DFT results

r²SCAN on r²SCAN+rVV10 geometries gives intact adsorbed Ru(EtCp)2 on clean, distorted cubic TaN(100) surface (at a coverage of 0.65/nm²) (remark: the thin slab distorts; the surface is metastable, as it has a lower form; a lower magnetic state wasn't used; partly dissociated, with a bond stretched by over 18%; a bond of the surface opens) a Φ (with adsorbate) of 3.15 eV.

r²SCAN on r²SCAN+rVV10 geometries gives reacted AlMe3 (split into C2H5Al (on Ta), H (on Ta) and CH3 (on Ta)) on uncovered (110) face of tantalum (at a coverage of 0.81/nm²) (remark: other products may be lower) a Φ (with adsorbate) of 4.36 eV.